Calculated properties

Crystal  Case  Method  Remark  Result
GaAs (110) surface, otherwise clean  reaction C2H5* + H* → C2H6(g) (recombinative desorption) at two top atoms that face each other across a trough (Ga-C2H5 and As-H), 1.35 nm² slab cell  r2SCAN+rVV10  not checked against measurements  overall reaction energy, products separated -0.55 eV; pre-desorption reaction energy (to adsorbed products) -0.81 eV; desorption energy of the gas-phase product 0.26 eV
Si2H6* dissociation to 2 SiH3* on CoSi(100) (mixed Co/Si termination) with a CO coverage of 3.4 nm⁻²  simulation cell of 1.17 nm² in the surface plane  r2SCAN+rVV10//rev-vdW-DF2  not checked against measurements; it may split as it lands; the slab's lower magnetic state isn't used  energy change of the surface reaction, each species adsorbed on its own -0.63 eV
the reaction CH3CH2C(O)CHCCCH* + O* → CH2CH2C(O)CHCCCH* + OH* on Ir(100)  -  RPBE//rev-vdW-DF2  not checked against measurements  energy change of the surface reaction, each species adsorbed on its own -0.20 eV
surface reaction hfac(ads) + H2O(ads) → Hhfac(ads) + OH(ads) on Rh(100)  Hhfac: hexafluoroacetylacetone (enol), hfac: hexafluoroacetylacetonate  RPBE//rev-vdW-DF2  not checked against measurements  energy change of the surface reaction, each species adsorbed on its own -0.10 eV
Si0.5Ge0.5(100) (2×1) reconstruction with one F on each atom of the dimers  etch step (*Ge)GeF3 → *GeF + GeF2(g) (GeF2 leaving; once the site has reacted with 2 F2), lateral cell area of 1.22 nm²  RPBE//r2SCAN+rVV10  not checked against measurements; one random arrangement of the alloy; other bonds change too  energy change of the surface reaction up to the adsorbed products, without desorption 0.29 eV
bare In0.5Ga0.5As(110) slab  etch step (*AsH)(*Cl)GaCl2 → the surface without it + GaCl3(g) (GaCl3 leaving; once the site has reacted with 3 HCl), periodic slab with a lateral area of 1.46 nm²  r2SCAN+rVV10  not checked against measurements; the alloy is an ordered stand-in  ΔE for the reaction giving separated products 1.62 eV
elementary step N2H4* ⟶ NH2NH* + H* on a Ru(0001) surface precovered with trimethylenemethane, C(CH2)3, at 2.9 nm⁻²  1.02 nm² cell, tmm: trimethylenemethane  RPBE//rev-vdW-DF2  not checked against measurements  energy change of the surface reaction, each species adsorbed on its own -0.47 eV
LaF3(0001) surface  ligand transfer F* + SiF2Cl2 → Cl* + SiF3Cl, which hands Cl to a top La atom (originally bonded to 9 F), lateral cell area of 1.33 nm²  ωB97M-V//r2SCAN+rVV10  not checked against measurements; other bonds change too  reaction energy from the most stable bound state found to the separated products 0.86 eV
the reaction Hf(NH3)F3* → Hf(NH2)F3* + H* on Hf/N-terminated HfN(100)  -  rev-vdW-DF2  this method puts whole depositions too far uphill  energy change of the surface reaction, each species adsorbed on its own -1.50 eV
reaction SiH3CH3* → CH3* + SiH3* on Si-terminated CoSi2(111) precovered with 0.7 iPr-dad per nm²  1.49 nm² cell, iPr-dad: 1,4-diisopropyl-1,4-diazabutadiene  rev-vdW-DF2  not checked against measurements  energy change of the surface reaction, each species adsorbed on its own -0.75 eV
H-Ge(111) surface with each top Ge atom singly terminated  etch step (*Ge)Ge(OH)3 + H2O(g) → *GeH + Ge(OH)4(g) (H2O breaking the last Ge-Ge back bond; once the site has reacted with 2 H2O), periodic slab with a lateral area of 1.25 nm²  HSE06-D3(BJ)//r2SCAN+rVV10 with a ωB97M-V cluster correction  not checked against measurements; may include the relief of strain in an etched pit  ΔE (separated reactants → separated products) -0.06 eV; energy of the adsorbed products relative to the separated reactants -0.50 eV; desorption energy E_des of the volatile product 0.43 eV
the reaction SiCl3CH3* → SiCl2CH3* + Cl* on Si-terminated Mo5Si3(110)  -  rev-vdW-DF2  not checked against measurements  energy change of the surface reaction, each species adsorbed on its own -1.37 eV
cleavage of CH2* into CH* and H* on Al/Cu-terminated η2-CuAl(001) (setting with b shortest and a longest)  -  r2SCAN+rVV10//rev-vdW-DF2  not checked against measurements  energy change of the surface reaction, each species adsorbed on its own 0.37 eV
chlorine-terminated rutile TiO2 (110) facet with 2.6 bridging and 2.6 singly coordinated Cl per nm²  etch step *TiCl2 + *O + HF(g) + H2O(g) → *TiCl2-F + *O-H + H2O(g), where F is shared with Ti (HF splitting its H-F bond over TiCl2 and O, with H2O as the proton's relay), initial bond lengths of one Ti at the site: Ti–O 1.83, 1.84, 1.96, 2.01 Å and Ti–Cl 2.47, 2.50 Å, 1.15 nm² cell  rev-vdW-DF2//r2SCAN+rVV10  not checked against measurements; includes the strain of a crowded layer; other bonds change too; sensitive to the slab's thickness; the product isn't quite the equation's  ΔE_rxn (separated reactants → separated products) -0.45 eV; reaction energy before product desorption, relative to the separated reactants -1.23 eV; desorption energy of the volatile product 0.78 eV
cleavage of CH3C(CH2)CH2* into CH3C(CH)CH2* and H* on the Al/Cu-terminated (101) surface of θ-phase CuAl2  -  RPBE//rev-vdW-DF2  not checked against measurements; the surface itself rearranges  energy change of the surface reaction, each species adsorbed on its own 0.26 eV
SiCl2I2(ads) → SiClI2(ads) + Cl(ads) on NiSi(010) (Ni/Si termination, b < a < c)  -  RPBE//rev-vdW-DF2  not checked against measurements  energy change of the surface reaction, each species adsorbed on its own -1.13 eV
chlorinated monoclinic HfO2(-111), with 9.2 Cl per nm²  ligand transfer Cl* + Zn(CH3)2 → CH3* + ZnCl(CH3), which hands CH3 to a top Hf atom (originally bonded to 4 O and 3 Cl), 1.31 nm² cell  RPBE//r2SCAN+rVV10  not checked against measurements; a far lower form of the product probably exists; includes the strain of a crowded layer  reaction energy before product desorption, relative to the separated reactants 1.53 eV
a-Si3N4 with 4.3 NH2/nm² and 4.3 NH/nm²  etch step (*N)2(*NH)SiF + HF(g) → (*N)(*NH)SiF2 + *NH (HF breaking the Si-N back bond (to *N), with a neighbouring group of the surface as the proton's relay), Si center, neighbors before reaction F (1.61 Å), N (1.70 Å), N (1.78 Å) and N (1.82 Å), scission of the 1.82 Å bond, 1.16 nm² cell  rev-vdW-DF2//r2SCAN+rVV10  not checked against measurements; its edge-sharing tetrahedra may be unusually reactive; one patch of a glass that a learned potential made; one site of one small amorphous model; the surface is metastable, as it has a lower form  reaction energy ΔEr (product relative to isolated reactants) -1.85 eV
decomposition of chemisorbed or physisorbed CH3OH to surface-bound CH3O and H on Al/Ru-terminated RuAl(110)  -  rev-vdW-DF2  not checked against measurements  energy change of the surface reaction, each species adsorbed on its own -0.98 eV
amorphous SiO2 surface with an OH density of 4.1 nm⁻²  etch step (*O)SiF3 + HCl(g) + H2O(g) → *OH + H2O(g) + SiClF3(g) (HCl breaking the last Si-O back bond, with H2O as the proton's relay; once the site has reacted with 2 HF), initial bond lengths at one Si site: Si–F 1.56, 1.57, 1.57 Å, Si–O 1.60 Å, cell area 1.45 nm²  ωB97M-V//r2SCAN+rVV10 with a CCSD(T) cluster correction  not checked against measurements; one patch of a glass that a learned potential made; one site of one small amorphous model; the surface is metastable, as it has a lower form  ΔE_rxn (separated reactants → separated products) 0.45 eV; reaction energy before product desorption, relative to the separated reactants -0.23 eV; total desorption energy of both volatile products 0.68 eV
BH3* dissociation to BH2* + H* on I/Mo(110) with 6.2 I atoms/nm²  simulation cell of 1.12 nm² in the surface plane  r2SCAN+rVV10//rev-vdW-DF2  not checked against measurements  energy change of the surface reaction, each species adsorbed on its own -0.45 eV
clean AlN(000-1) surface with aluminum adatoms in a (2×2) arrangement  reaction GaCl3(g) → GaCl2* + Cl* (dissociative adsorption; GaCl2 goes to the N rest atom and Cl to the Al adatom) at an adatom and the nearest rest atom (bare Al and bare N), 1.00 nm² slab cell  rev-vdW-DF2//r2SCAN+rVV10  not checked against measurements; other bonds change too  ΔE_rxn from the separated reactants to the product -4.53 eV
elementary step Al(CH3)F2* → Al(CH3)F* + F* on D0₂₃-type ZrAl3(110) with Al termination  -  r2SCAN+rVV10//rev-vdW-DF2  this method puts whole depositions too far uphill  energy change of the surface reaction, each species adsorbed on its own 0.29 eV
splitting of surface-bound SiH2Cl2 into surface-bound SiH2Cl and one chlorine adatom on the Si termination of C54-TiSi2(111) precovered with C6H6 at an areal density of 1.7 nm⁻²  simulation cell of 1.82 nm² in the surface plane  RPBE//rev-vdW-DF2  not checked against measurements; it may split as it lands  energy change of the surface reaction, each species adsorbed on its own -0.33 eV
the reaction HCHO* → HCO* + H* on Si-terminated ZrSi2(021) (axes c < a < b)  -  rev-vdW-DF2  not checked against measurements  energy change of the surface reaction, each species adsorbed on its own 0.16 eV
amorphous hydrogenated silicon carbide (a-SiC:H) containing 42 at.% hydrogen (Si40C44H60 model)  reaction Si-C + HCl → Si-Cl + H-C of one molecule with one Si-C bond, reaction at Si having 1 Si–H and 3 Si–C bonds, cleaving a representative 1.95 Å bond to C that is 4-fold coordinated by Si at 108°, 109° and 110° to the cleaved bond  r2SCAN on r2SCAN+rVV10 geometries  the same calculation in r2SCAN+rVV10 missed its lab check on reaction energies; the glass is a bond-switching model  energy of reaction from the separated gas molecule and glass, negative when energetically favored 0.03 eV
clean Y2O3(111) surface of the bixbyite phase  ligand transfer O* + PCl3 → O-PCl2* + Cl*, which hands Cl to a top Y atom (originally bonded to 5 O), lateral cell area of 1.94 nm²  HSE06-D3(BJ)//r2SCAN+rVV10  not checked against measurements; the ligand ends on another atom  ΔE from the separated reactants to the product -3.89 eV; energy of reaction at the most stable site found, referenced to the separated reactants -4.32 eV
clean In2O3(111) surface of the bixbyite phase  ligand transfer O* + NbCl5 → O-NbCl4* + Cl*, which hands Cl to a top In atom (originally bonded to 5 O), lateral cell area of 1.78 nm²  r2SCAN+rVV10  not checked against measurements; a halogen has also taken the site of a surface O  energy of reaction at the most stable site found, referenced to the separated reactants -3.50 eV
amorphous Si2N2O with 1.7 NH2, 3.4 OH and 3.4 NH per nm²  reaction NH2* + N2H4 → NHNH2* + NH3 (surface group's replacement), periodic cell with a 1.18 nm² cross section  HSE06-D3(BJ)//r2SCAN+rVV10  not checked against measurements; its edge-sharing tetrahedra may be unusually reactive; one patch of a glass that a learned potential made  ΔE_rxn (separated reactants → separated products) -0.07 eV; ΔE (separated reactants → adsorbed products, before desorption) -0.58 eV; E_des of the gas-phase product 0.51 eV
elementary step SiH4(ads) + I(ads) → SiH3(ads) + HI(ads) on Si-terminated NbSi2(10-12) at a precoverage of 5.2 I nm⁻²  simulation cell of 1.53 nm² in the surface plane  r2SCAN+rVV10//rev-vdW-DF2  not checked against measurements; the layer rearranges into a higher form than its reference, and a lower one may exist; an adsorbed state may be short-lived  energy change of the surface reaction, each species adsorbed on its own 0.62 eV
GaN(0001) surface with 3/4 ML NH2 and 1/4 ML NH3 atop the surface Ga atoms  etch step *Ga + *NH2 + HF(g) + HF(g) → *Ga-F + HF(g) + NH3(g) (HF turning NH2 into NH3, with a second HF as the proton's relay), lateral cell area of 1.05 nm²  rev-vdW-DF2//r2SCAN+rVV10  not checked against measurements; the polar slab has an unscreened field  ΔE_rxn (separated reactants → separated products) -1.25 eV; lowest reaction energy found among the sites, separated reactants to separated products -1.25 eV; reaction energy before product desorption, relative to the separated reactants -0.38 eV
SiH3CH3* dissociation to CH3* and SiH3* on the Si-terminated NiSi2(111) surface at a precoverage of 15.6 Ni nm⁻²  simulation cell of 1.15 nm² in the surface plane  optB88-vdW//rev-vdW-DF2  not checked against measurements  energy change of the surface reaction, each species adsorbed on its own 0.32 eV